Calculated properties

SiF3-N(CH3)2(aq) (before any attack on the bond shown by the dash) was studied in ωB97M-V/SMD//B3LYP-D4, where its Wiberg bond order (WBO) of the silicon–nitrogen bond to the leaving group equals 0.86, its IAO atomic charge at the Si centre equals 2.07 e, its intrinsic atomic orbital (IAO) charge of the departing nitrogen equals -0.74 e, its E_HOMO equals -9.391 eV and its ε_LUMO (orbital may be diffuse) equals 0.840 eV.
an O interstitial near the Al2SiO5/GaN(0001) interface (4.6 Å into the amorphous Al2SiO5 from interface 2, the N face, (000-1), of GaN against Al2SiO5, bonded to 2 Al + 1 O at charge 0, bonded to 2 Al at charge -2, Fermi level at the VBM of GaN, against O2 molecules) was studied in HSE06 hybrid DFT (remark: one site in one model; includes a wider rearrangement of the stack; the defect moves or rebonds away from this site; its depth differs with its charge; not checked against measurements), where its formation energy of the -2 charge state equals 3.47 eV.
Within optB88-vdW//rev-vdW-DF2, SiHBr3 adsorbed on Si-terminated ZrSi2(021) (axes c < a < b) (remark: the same calculation in rev-vdW-DF2 missed its lab check) is found to have an adsorption energy E_ads (negative = bound) of -0.59 eV and a reaction energy to form it from the gases HBr, SiH4 and H2 of -2.95 eV.
Within HSE06 ΔSCF on r2SCAN+rVV10 geometries, an O atom (in C2H5O; bonded to C, and to Si of the surface) of reacted Si(OEt)4 (split into C6H15FO3Si (with F from the slab, with no bond to the surface) and C2H5O (on Si)) on 2×1-reconstructed Si(100) slab with both atoms of every dimer singly F-terminated (coverage 0.85 per nm²) (remark: its lab check passed, but had no case like this; other products may be lower) is found to have an O 1s core-level binding energy (CLBE, from the surface's pre-adsorption vacuum level, aligned to one measured peak) of 537.30 eV.